Calculated properties

At the r²SCAN ΔSCF on r²SCAN+rVV10 geometries level, an O atom (bonded to C, and to 2 Mo of the surface; one of 2 alike) of intact adsorbed tricarbonyl(1,3-cyclohexadiene)ruthenium on 0.5 ML O(3-fold hollow)/Mo(110)-(2×1) (at a coverage of 0.89/nm²) (remark: its lab check passed, but had no case like this; a bond of the surface opens) shows an O 1s core-level binding energy (CLBE, Fermi-level reference, aligned to one measured peak) of 531.45 eV.

At the RPBE level, nickel at the coincidence-lattice interface of copper (111) with the oxygen-terminated (0001) face of α-quartz SiO2 (0.66 nm² of interface per solute atom, surface cell ratio 4:1, relative rotation 0°, residual SiO2 strain 2.8% / 2.8%) (remark: the same calculation in r2SCAN missed its lab check; an idealized interface, with no sites tried inside the SiO2; the conductor would break within itself first; the bare oxygen-rich face may have a lower form) shows a change in Griffith work of interfacial separation per solute atom (Rice-Wang, negative if embrittling), solute on the copper fracture surface of -0.08 eV.

At the r²SCAN with half a core hole level, an O atom (neighbours Ga at 1.93 Å (which has 4 O), In at 2.18 Å (6 O), In at 2.26 Å (4 O), In at 2.27 Å (6 O); 2.56 Å from the defect) at an O vacancy (charge 0; the missing O was bonded to 2 In and 1 Ga; nearest metals In at 1.5 Å, In at 1.8 Å, Ga at 2.2 Å, In at 3.6 Å and Ga at 3.7 Å) in amorphous In-Ga-Zn oxide (In:Ga:Zn = 3:2:1) (1 eV broadening, energy scale calibrated to ZnO's measured peak) (remark: such values missed their lab check; a learned potential made the glass; the structure isn't a minimum in HSE06) shows an O K-edge onset energy (σ = 0.25 Mb) of 530.97 eV, an O K-edge absorption centroid position in the 528–548 eV window of 538.44 eV, an oxygen K-edge absorption peak energy (1st of 2 peaks) of 533.8 eV and an absorption peak position E_peak at the O K edge (peak 2 of 2) of 537.9 eV.

According to rev-vdW-DF2, the reaction Al(Me-amd)I2* → AlI2* + Me-amd* on Al/Cu-terminated η2-CuAl(001) (axes b < c < a) (Me-amd: N,N'-dimethylacetamidinate) (remark: this method missed its lab check) has a forward barrier E_a,fwd, referenced to the adsorbed reactant of 0.60 eV and a transition-state energy relative to the gas-phase reactant of -2.14 eV.

At the r²SCAN ΔSCF level, the calcium-silicon pair (Ca_Al–Si_Al) in α-aluminum(III) oxide (R-3c, no. 167) (charge 0, atom: Si with 6 O at 1.81 to 1.83 Å, part of the defect) (remark: such values missed their lab check; the frozen core may make Si's shifts 10 to 20% too large) shows a Si 2p binding energy minus that of silicon substituting for aluminum in charge state +1 of -0.59 eV, an initial-state contribution to the Si 2p core-level shift relative to substitutional Si on the Al site in charge state +1 of -0.57 eV and a final-state component of the Si 2p CLS (vs. Si_Al with q = +1) of -0.02 eV.

According to TASK on r²SCAN geometries, BN in the cubic F-43m structure with 3.12% of the B atoms replaced by Si (2.7×10²¹ cm⁻³) (periodic dopants in charge state q = 0, undoped lattice parameters from r2SCAN, w/o SOC) (remark: not checked against measurements) has a height of the Fermi level above the conduction band bottom of 0.779 eV.

At the level of a mean-field microkinetic model on rev-vdW-DF2 (worse than guessing on published processes), AB-type thermal ALD of RuAl on Al/Ru-terminated RuAl(110) (A = RuO4, B = Al(CH3CH(CH2)CH3)3) (doses: 10 Pa for 2 s then 100 Pa for 10 s, with 5 s purges) (remark: this model missed its lab check; saturation is unsure, as dense layers rebuild the surface; no growth of RuAl, with solid Al2O3 favoured; that may be false, as this functional puts deposition too far uphill) shows a net growth per cycle (GPC) of Al at 100 °C of 0.00 atoms/nm², a net growth per cycle (GPC) of Ru at 100 °C of 0.00 atoms/nm², a net growth per cycle (GPC) of Al at 200 °C of 0.00 atoms/nm², a net growth per cycle (GPC) of Ru at 200 °C of 0.00 atoms/nm², a net growth per cycle (GPC) of Al at 300 °C of 0.00 atoms/nm² and a net growth per cycle (GPC) of Ru at 300 °C of 0.00 atoms/nm².

According to HISS, hafnium-site bismuth (Bi_Hf) in hafnon (hafnium(IV) silicate) (total spin moment of 1 μB in the 0 charge state and 0 μB in the -1 charge state) (remark: such values missed their lab check) has a PL band width W(0 K) for electron capture by the 0 state of 0.64 eV and a luminescence band width at 0 K for capture of a hole by the defect with charge -1 of 0.58 eV.

At the r²SCAN+rVV10 level, an unsaturated bond on a Si atom bonded to three other Si atoms, close to the interface of Al2O3 on Si(001) (0.5 Å into the Si from interface 2, the lower (001) face of Si against Al2O3, total charge 0, reaction: among the atoms of Si-Cl + H2O, a step that breaks Si-Cl, Al-O and O-H and forms Si-O, Al-Cl and O-H) (remark: one path at one site in one model; the products have a lower arrangement; not checked against measurements) shows a reaction energy of -0.57 eV.

According to r²SCAN+rVV10, HBr adsorbate on MgO(111) hydroxylated to 13.1 bridging OH per nm² (molecularly adsorbed at 1.09 per nm²) (remark: at best metastable, as a reacted form is lower in r2SCAN+rVV10) has a deformation energy of the substrate of 0.02 eV, an E_def(adsorbate) of 0.00 eV, an adsorbate-surface interaction energy relative to the deformed fragments of -0.22 eV, a non-local van der Waals contribution to the adsorption energy of -0.11 eV, a ΔZPVE upon adsorption of 0.03 eV and a top harmonic vibrational wavenumber of the adsorbate of 2596 cm⁻¹.

According to r2SCAN meta-GGA, the platinum-tellurium pair (Pt_Si–Te_Si) in diamond cubic elemental silicon (Fd-3m, no. 227) (most stable geometry for each charge state) has a relaxation volume for q = +1, E_F at the VBM of 11.9 Å^3, a defect relaxation volume in charge state +1 at E_F = E_CBM of 9.1 Å^3, a minimum dE_f/dε over defect orientations for biaxial tensile strain in the (001) plane, q = +1, E_F at the VBM of -137 meV/%, a maximum dE_f/dε over defect orientations for biaxial tensile strain in the (001) plane, q = +1, E_F at the VBM of -68 meV/%, a rate of change of the formation energy with uniaxial-stress tensile strain along [110], q = +1, Fermi energy at the valence band edge, lowest value over orientations of -88 meV/% and a strain coefficient of the formation energy (tension positive) for uniaxial loading along [110] with free lateral relaxation, most positive over orientations, charge +1, Fermi level at E_V of 24 meV/%.

According to HSE06-D3(BJ)//r²SCAN+rVV10 with a ωB97M-V cluster correction, the reaction O-GeF3* + H2O → O-GeF2(OH)* + HF (co-reactant's ligand exchange; following O-H* + GeF4 → O-GeF3* + HF; the grafted Ge is bonded to one O of the surface) on SiO2(101) (α-cristobalite, 4.9 single silanols/nm²) (1.63 nm² surface cell) (remark: not checked against measurements) has an E_ads before reaction (negative = bound) of -0.72 eV, a reaction energy with reactants and products at infinite separation of -0.03 eV, an E(adsorbed products before desorption) − E(separated reactants) of -0.66 eV and an energy required to desorb the gaseous product of 0.63 eV.

At the RPBE on r²SCAN+rVV10 geometries level, a shorted capacitor of polar (Pca21) Hf0.5Zr0.5O2 (001) on Ti-ended TiN(111) and under RuAl(110) (8 cation planes thick, ordered alloy, rock-salt TiN and CsCl-type RuAl strained to fit the film, abrupt single-domain model, polarization counted from cubic fluorite, polarized away from the top interface) (remark: not checked against measurements; the film became distorted at an interface) shows an out-of-plane E-field in the film (negative if depolarizing) of -6.0 MV/cm.

According to HSE06 hybrid DFT, the chlorine-nitrogen pair (Cl_O–N_O) in beta-gallium sesquioxide (C2/m, no. 12) (net charge +1, electron spin 1/2, host O sites with 3 bonds to Ga averaging 1.91 Å and 3 averaging 1.87 Å, symmetry close to C1) has a total chlorine spin population of 0.01 electrons, a total gallium spin population of -0.01 electrons, a total nitrogen spin population of 0.89 electrons and a total oxygen spin population of 0.12 electrons.

At the TASK level, a Si vacancy near the interface of SiO2 on the (11-20) face of 4H-SiC (in 4H-SiC, 6.8 Å from interface 1, site coordinated by 4 C) (remark: one site in one model; the same calculation in HSE06 missed its lab check) shows an E_t − E_v (-1/-2), 4H-SiC of 2.05 eV and an E_t − E_v (-2/-3), 4H-SiC of 2.52 eV.

At the harmonic transition-state theory on r²SCAN+rVV10//rev-vdW-DF2 level, HCOOH(ads) → COOH(ads) + H(ads) on Ir(211) at a CO precoverage of 9.1 nm⁻² (1.09 nm² surface supercell) (remark: the same calculation in rev-vdW-DF2 missed its lab check on clean surfaces' barriers) shows a log₁₀ of the forward rate constant k_f (s⁻¹) at 200 °C of 5.9, a log₁₀ of the forward rate constant k_f (s⁻¹) at 300 °C of 7.1, a log₁₀ of the forward rate constant k_f (s⁻¹) at 400 °C of 8.0 and a log10 of the reverse rate constant in s⁻¹ at 300 °C, per site at unit coverages of 1.5.

According to PBE0-D3(BJ) on r²SCAN+rVV10 geometries, the reaction Si-O + HCl → Si-Cl + H-O of one molecule with one Si-O bond in a-SiOCN (11 at.% H, Si40O40N18C10H14 supercell) (scission of a representative 1.6 Å bond, with 4 O around the attacked silicon and 2 Si subtending 142° at the leaving oxygen) (remark: barely checked against measurements; the glass is a bond-switching model; probably about 0.2 eV too low, to judge by coupled cluster on molecules; the attacked bond doesn't fully break) has an energy of the activated complex relative to the free gas and the bare glass of 1.57 eV and a barrier to reaction from the molecule's energetically most favourable state beside the bond of 1.80 eV.

According to rev-vdW-DF2, the reaction Rh(C2H4)2(Cp)* → Rh(C2H4)(Cp)* + C2H4* on Rh(211) precovered with 11.2 H per nm² (1.78 nm² surface supercell) (remark: this method missed its lab check on clean surfaces' barriers; further bonds break past the saddle) has a transition-state energy relative to the gas-phase reactant of -2.26 eV.

According to ωB97M-V//ωB97X-D3(BJ), gaseous La(OH)(OiPr)2 (name: hydroxodiisopropoxolanthanum) has an energy of the optimised cation relative to the vertically ionised molecule of -0.87 eV and an anion relaxation energy (E_relaxed − E_neutral geometry) of -0.04 eV.

According to r2SCAN meta-GGA, an O atom (bonded to 1 In, 1 Ga and 1 Zn; 3.29 Å from the defect) at an O vacancy (charge 0; the missing O was bonded to 1 In, 2 Ga and 1 Zn; nearest metals Ga at 1.5 Å, Zn at 1.8 Å, In at 2.3 Å, Ga at 2.8 Å and Zn at 3.1 Å) in amorphous In-Ga-Zn oxide (In:Ga:Zn = 1:4:1) (remark: not checked against measurements; a learned potential made the glass; with the core hole its sign may differ) has an O 1s binding energy shift without final-state effects, relative to the O average in the defect-free film of -0.62 eV and an O 1s binding energy shift in the initial-state approximation, relative to the same atom without the defect of -0.09 eV.

According to r²SCAN+rVV10, germanium-site antimony (Sb_Ge) in ordered GeSe0.25S0.75 (P-1, no. 2) (ordered-alloy cell, site 2i, S coordination number 3, mean interatomic distance to these S atoms 2.44 Å) has a nearest-neighbour distance d_NN of Sb (neighbour: S), charge -1 of 2.56 angstrom and a distance of the Sb atom from the lattice site, charge -1 of 0.74 angstrom.

At the HSE06 hybrid DFT level, gallium-site bismuth (Bi_Ga) in ZB gallium monoarsenide (most stable geometry for each charge state) shows a relaxation volume for q = +1, E_F at the VBM of 21.7 Å^3, a defect relaxation volume in charge state +1 at E_F = E_CBM of 40.4 Å^3, a rate of change of the formation energy with equibiaxial tensile strain in (001), charge +1, Fermi level at the top of the valence band of -112 meV/% and a strain derivative of the defect formation energy under uniaxial tension along [110], charge state +1, Fermi level at the VBM of -55 meV/%.

At the r²SCAN+rVV10 level, an individual Sn atom on the (100) surface of Cu shows an exchange-reaction energy with a surface atom of 0.369 eV.

At the ωB97X-D3(BJ) level, an intermediate of the gas-phase ligand exchange TiCpCl3 + Al(CH3)3 → Ti(CH3)Cl3 + Al(CH3)2Cp (2S+1 = 1, both reactant-side and product-side bonds present) shows an Al–C distance (bond formed in the reaction) of 2.06 angstrom and a MBO(Al–C) for the bond formed during the reaction of 1.00.

According to r2SCAN meta-GGA, an ordered alloy with selenium at a site fraction x = 1/16 on the germanium sublattice of Ge (germanium) (Fd-3m, no. 227) (F-43m Ge15Se cell, zero net charge, [111] tensile loading, transverse and shear stresses relaxed) has a volume strain ε_V in tension at ε = 15% of 9.7 %, a volume strain ε_V in tension at ε = 16.2% of 10.7 %, a volume strain ε_V in tension at ε = 17.5% of 11.7 %, a volume strain ε_V in tension at ε = 20% of 13.8 % and a volume strain ε_V in tension at ε = 22.5% of 16.1 %.

At the RPBE on rescaled r²SCAN geometries level, an unsupported nanowire of diameter 0.93 nm with its axis along [010], made of Ru2Si (Pnma, no. 62) (modeled as a periodic Ru14Si7 cell of 21 atoms) (remark: functionals differ widely on its moments) shows a maximum atomic magnetic moment of 0.78 μ_B, a min. on-site moment μ_min (negative if antiparallel to μ_max) of -0.12 μ_B and a summed site magnetic moments Σm_i per 21-atom cell of 2.42 μ_B.

At the r2SCAN meta-GGA level, the hcp Ru (11-21)[1-100] symmetrical tilt grain boundary containing Zn (replacing Ru, 1.19 solute atoms per nm²) shows a nearest-neighbour Zn–Ru spacing (minimum) of 2.54 angstrom, a net atomic charge of the Zn solute from Bader analysis of 0.31 e and an expansion normal to the boundary relative to the clean boundary of -0.01 angstrom.

According to DFT (PBEsol), the band of the rock of CH3 bonded to Si (the highest in wavenumber of 3 such; 3 modes per cell) at the reacting site after the step SiMe3(NMe2) → SiMe3* + NMe2* on W(110) covered by half a monolayer of O in 3-fold hollow sites with (2×1) periodicity (1.1 nm² supercell) (remark: such values missed their lab check in r2SCAN+rVV10; the product may have lower forms) has an intensity-weighted band centre (harmonic) of 815 cm⁻¹.

According to ωB97M-V//ωB97X-D3(BJ), the vapor-phase conversion of CuI into CuH(CH3)I via CH4 oxidative addition (remark: this method missed its lab check on transition metals' reaction enthalpies; a species has a lower, rearranged form; a species is a high-lying triplet, not what would really form) has an enthalpy of reaction at 298 K of 272.5 kJ mol⁻¹, a ΔG of reaction at 100 °C and 1 bar of 302.7 kJ mol⁻¹, a ΔG of reaction at 200 °C and 1 bar of 310.9 kJ mol⁻¹, a ΔG of reaction at 300 °C and 1 bar of 318.8 kJ mol⁻¹ and a ΔG of reaction at 400 °C and 1 bar of 326.4 kJ mol⁻¹.

According to r2SCAN meta-GGA, N-doped Pca2₁ ZrO2 with N substituting on 3.12% of the anion sublattice and compensating O vacancies on 1.56% of O sites ((001) film, biaxial strain of 0%, Zr32O61N2 cell, uniform switching where the spacer layers take over the polar role and vice versa) (remark: not checked against measurements) has a polarization reversal barrier of 47.2 meV per formula unit, a ΔE between final and initial polarization states, E_final − E_initial, with dopants kept on their original sites of 32.2 meV per formula unit and a P_s = ΔP/2 along the c axis of 48.6 μC/cm².

At the r2SCAN meta-GGA level, an O atom (bonded to 3 Ga; 2.80 Å from the defect) at an O vacancy (charge +2; the missing O was bonded to 2 Ga and 1 Zn; nearest metals Zn at 2.2 Å, Ga at 2.9 Å, Ga at 3.4 Å, Ga at 3.4 Å and Zn at 3.4 Å) in amorphous oxide of Ga and Zn in the atomic ratio 2:1 (remark: such values missed their lab check; a learned potential made the glass; includes a lasting rearrangement of the glass) shows a NQCC C_Q for ¹⁷O of 5.54 MHz and an EFG asymmetry parameter η of 0.26.

At the LAK on r²SCAN geometries level, an In atom (bonded to 6 O; 3.87 Å from the defect) (the lower in coupling of 2 such) at an O vacancy with one H 5.5 Å away (charge +1; as H on metal; the missing O was bonded to 1 In and 2 Ga; the metals nearest to the vacant site are Ga at 1.8 Å, Ga at 2.1 Å, In at 2.3 Å, Ga at 2.8 Å and Ga at 3.3 Å) in amorphous In-Ga-Zn oxide (In:Ga:Zn = 2:3:1) (remark: such values missed their lab check, which had only other elements; a learned potential made the glass) shows a ¹¹⁵In quadrupolar coupling constant C_Q of -378 MHz.